Calculations on CeNi₂Al₃ in P6/mmm with DFT (r2SCAN) yield a shear modulus of 78 GPa and a Young's modulus of 190 GPa.
With r²SCAN+rVV10, we obtain for Sr4Ti3O10 in I4/mmm a shear modulus of 102 GPa and a Young's modulus of 253 GPa.